Calculations on the reaction SiHCl3(g) → SiHCl2* + Cl* (dissociative adsorption) at two bonded surface atoms (bare Si and bare Si) on otherwise H-covered Si(110) (1.25 nm² cell) with transition-state theory on r2SCAN+rVV10 (remark: this method missed its lab check on barriers) yield a log10 of the rate constant of crossing the barrier in s⁻¹ (from the adsorbed state, 800 °C) of 10.8 and a log10 of the rate constant of crossing the barrier in s⁻¹ (from the adsorbed state, 1000 °C) of 11.0.
With transition-state theory on rev-vdW-DF2//r2SCAN+rVV10, we obtain for the reaction SiCl2(g) + H* → SiHCl2* (insertion in a surface bond) at a surface Ge atom next to Ge on H-covered Si(001)-2×1 (surface cell area 2.36 nm²) (remark: not checked against measurements) a log10 of the rate constant of crossing the barrier in s⁻¹ (from the adsorbed state, 800 °C) of 9.8 and a log10 of the rate constant of crossing the barrier in s⁻¹ (from the adsorbed state, 1000 °C) of 10.3.
Calculations on the reaction O-Si(OEt)3* → O-Si(OH)(OEt)2* + CH2=CH2 (alkene elimination; following O-H* + Si(OEt)4 → O-Si(OEt)3* + EtOH; the grafted Si is bonded to one O of the surface) on low-cristobalite SiO2(101) with 4.9 single silanol groups per square nanometre (surface cell area 1.63 nm²) with transition-state theory on r2SCAN+rVV10 (remark: not checked against measurements) yield a log10 of the rate constant of crossing the barrier in s⁻¹ (100 °C) of -13.0, a log10 of the rate constant of crossing the barrier in s⁻¹ (200 °C) of -7.6, a log10 of the rate constant of crossing the barrier in s⁻¹ (300 °C) of -4.0 and a log10 of the rate constant of crossing the barrier in s⁻¹ (400 °C) of -1.5.